Computed values

Nb3Se2 [I4/mmm, no. 139] by r²SCAN+D3(BJ) → computed band gap E_g 0.00 eV
MgLi2SiS2Te2 [C2, no. 5] by r2SCAN (remark: without LO-TO splitting) → ω_max(Γ) 502 1/cm
Cs4CdZnGe2 [C2/m] by revM06 → computed band gap E_g 1.91 eV
MoW2Se6 [P-6m2, no. 187] by optB88-vdW → computed band gap E_g 0.99 eV
cyclododecasulfur (sulfur), +3% biaxial strain parallel to (001), zero out-of-plane strain by rev-vdW-DF2 → elastic strain energy 2.982 meV per atom, ⟨σ_∥⟩ (tension positive) 0.635 GPa
Pd9NiAg2 [P4/mmm], -2% biaxial strain in the (001) plane by EAM (force field) → elastic strain energy 5.553 meV per atom, ⟨σ_∥⟩ (tension positive) -3.199 GPa
Sn2SeTe, 2D slab, biaxial in-plane strain ε = +1% by r2SCAN → direction-averaged hole mass m_h (harmonic mean) 0.277 m_e, elastic strain energy 1.325 meV per atom, mean normal membrane stress (tension positive) 0.420 N/m
C7H5BrSe2 [P21, no. 4] by r²SCAN+D3(BJ) (remark: doubtful) → conduction-band effective mass 2.38 m_e
HfFeRhIn [F-43m] by AM05 → atomic volume 15.5 Å³ per atom
CoPtFe6 [P-6m2] by PET-OMat-S (machine-learned potential) (remark: not the ground state; without LO-TO splitting) → ω_max(Γ) 279 1/cm
Pb2SnZnSe4 [P4/mmm] by rSCAN → atomic volume 26.7 Å³ per atom
NiPtAl2 [P4/mmm], +4.5% shear strain between [100] and [001] by rSCAN → density of electronic states g(E) within roughly 0.2 eV on either side of the Fermi level 0.399 states/eV per atom, average band velocity magnitude at E_F 6.887 10⁵ m/s, elastic strain energy 9.085 meV per atom, shearing stress (τ) 4.900 GPa
Zn3Cu4 [Immm, no. 71] by r²SCAN+rVV10 → density of electronic states g(E) within roughly 0.2 eV on either side of the Fermi level 0.256 states/eV per atom
Cu4AgCo3 [Cm, no. 8], shear strain of +3.38% between the [100] and [010] directions by HSE06 → computed band gap E_g 0.00 eV
KNa2AsO4 [I-42m] by MACE-MPA-0 (machine-learned potential) → bulk modulus B 40 GPa
Ga4NP3 [P3m1, no. 156], +2% axial strain in the [1-100] direction by LAK → 589 nm reflectivity 25.37 %, 589 nm refractive index 3.022, optical constant k at λ = 589 nm 0.150, 193 nm refractive index 2.174, optical constant k at λ = 193 nm 2.747